[r²SCAN] low-density amorphous InGaZnO4 (4.75 g/cm³), 11 O atoms (those within 4 Å of the defect) at an O vacancy (charge +2; the missing O was bonded to 1 In, 1 Ga and 1 Zn; nearest metals In at 2.3 Å, Zn at 2.4 Å, Ga at 2.7 Å, Zn at 2.9 Å and Zn at 3.5 Å) (remark: not checked against measurements; a learned potential made the glass; includes a lasting rearrangement of the glass; without the cell's charged background, about 0.2 eV higher per unit of positive charge): mean initial-state O 1s binding-energy shift (relative to the same atoms without the defect) = 0.28 eV
[BEEF-vdW on rev-vdW-DF2 geometries] bare (-111)-oriented monoclinic ZrO2 surface, ordered monolayer of the alcohol C12H26O (R-OH → RO* + H*, R = dodecyl, H* on a surface anion) (remark: this kind of calculation missed its lab check; at one density or more, protons moved, so the layer isn't quite the equation's product): packing density with the lowest energy per molecule (out of 2.25 and 4.51) = 2.25 molecules/nm²
[r²SCAN+rVV10] OH-terminated α-cristobalite SiO2(101), 4.9 single SiOH/nm², reaction O-GaEt2* + H2O → O-GaEt(OH)* + C2H6 (co-reactant's ligand exchange; following O-H* + GaEt3 → O-GaEt2* + C2H6; the grafted Ga is bonded to one O and one OH of the surface), periodic surface cell, 1.63 nm² (remark: not checked against measurements): adsorption energy before reaction (negative if bound) = -0.91 eV, reaction energy (from the separated reactants to the separated products) = -0.69 eV, reaction energy (from the separated reactants to the separated products, at the best site found) = -1.19 eV, reaction energy (from the separated reactants to the adsorbed products, before desorption) = -0.90 eV, desorption energy of the gaseous product = 0.21 eV
[rev-vdW-DF2] surface-bound SiBrCl2 on (210)-oriented TiSi (silicon termination, axial lengths b < c < a) (remark: this method missed its lab check): formation energy (against HCl(g), SiH4(g), HBr(g) and H2(g)) = -4.11 eV
[LAK + Landauer transport] C interstitial at the asymmetric Σ75 (3 -4 0)/(2 -11 10) GB (θ = 52.2°) in CsCl-structured NiAl, number 56 of 108 candidate sites, most stable first, ranked by a machine-learned force field, solute areal density 0.81 nm⁻² (remark: the same calculation in r2SCAN missed its lab check on pure metals' clean boundaries; may not be converged): specific resistance added to the clean boundary's = 0.142 fΩ m², specific resistance = 0.919 fΩ m², mean electron reflection probability (incident from the (3 -4 0) grain) = 48.3 %, mean electron reflection probability (incident from the (2 -11 10) grain) = 48.9 %, Landauer conductance per area = 0.5289 ×10¹⁵ S/m²
[B3LYP-D4/C-PCM] cleavage of the Ta–O bond by aqueous F⁻ in the TaO(OH)2-OTaO(OH)2 cluster model of Ta2O5, 3 additional explicit H₂O, etchant at 1 mol L⁻¹, path starting with binding of the new group at the metal center (remark: this method missed its lab check; the metal has fewer neighbors than in many solids, so may react far more easily than its film; the metal may hold too few waters; ωB97M-V's barriers on metals are below measured ones; forms with a further bridge, which can be much lower, were left out): Gibbs energy rise at 25 °C (between the two points that set ωB97M-V's barrier) = 50.6 kJ/mol
[ωB97M-V/SMD//B3LYP-D4 with no outer waters] aqueous [RuF2(OH)2(H2O)2]⁻, octahedral, doublet: Wiberg bond order from Ru to F = 0.40, Wiberg bond order from Ru to hydroxide = 0.52, Wiberg bond order from Ru to water = 0.29
[ωB97M-V/SMD//B3LYP-D4 with no outer waters] [Ge(HO2)(OH)5]²⁻ dissolved in water, octahedral, singlet, ligand bound by 1 O, protonated at O; ligand, in any protonation state: peroxide: HOMO energy = -8.744 eV, LUMO energy (may be a diffuse state) = 0.868 eV, continuum solvation energy = -923.9 kJ/mol, dipole moment (about the center of mass) = 4.36 D